| formula | space group | theory | lowest zone-center optical phonon frequency (negative if imaginary) [cm⁻¹] |
|---|---|---|---|
| Fe4ReTi | F-43m | PET-OMat-S (machine-learned potential) | 97.91 |
| GaMnIrFe | F-43m | GGA-PBEsol | 168.8 |
| GaIn3Ni8Fe4 | Pm-3m | MACE-MPA-0 (machine-learned potential) | -35.28 |
| Ni3Rh3Fe | I4mm | PET-OMat-S (machine-learned potential) | 81.07 |